TiSiO₄ (titanium orthosilicate) (F-43m, #216)
functional: GGA-PBEsol
mean electron mass: 3.51 electron masses

ordered Sr₀.₅Ca₀.₅O (R-3m, #166), +2.4% uniaxial strain along [0001], other dimensions held
functional: r²SCAN
mean electron mass: 0.55 electron masses

Zr₂Ba₂N₃F₃ (P-4m2, #115)
functional: GGA-PBE
mean electron mass: 0.54 electron masses

β-tridymite silica, at 4 GPa
functional: GGA-PBE
mean electron mass: 0.60 electron masses
observed: SiO2 (amorphous): electron mass = 0.5 m_e (film, tunnelling effective mass, thermally grown thin oxide, Fowler-Nordheim tunnelling)

TaPb₂BiO₆ (Pmm2, #25)
functional: GGA-PBE
mean electron mass: 0.58 electron masses

GaIn₅Se₆, atomically thin sheet, +1.5% biaxial strain in its plane
functional: r²SCAN
mean electron mass: 0.19 electron masses

ordered Al₀.₂₅In₀.₇₅N (P-43m, #215)
functional: r²SCAN
mean electron mass: 0.10 electron masses

h-boron nitride (P6₃/mmc, #194), -0.8% uniaxial strain along [11-20]
functional: GGA-PBEsol
mean electron mass: 0.52 electron masses

ordered Cd₀.₂₅Mg₀.₇₅S₀.₇₅Te₀.₂₅ (P3m1, #156), +2% biaxial strain in the (0001) plane
functional: LDA
mean electron mass: 0.18 electron masses

Ba2BiNbO6 (I4/m)
functional: GGA-PBEsol
mean electron mass: 0.56 electron masses

Pb2ZrTiO6 (R3m), -0.8% biaxial strain in the (0001) plane
functional: GGA-PBEsol
mean electron mass: 1.13 electron masses

Pb₂MoO₅ (dilead molybdate) (C2/m, #12)
functional: revPBE
remark: doubtful
mean electron mass: 1.08 electron masses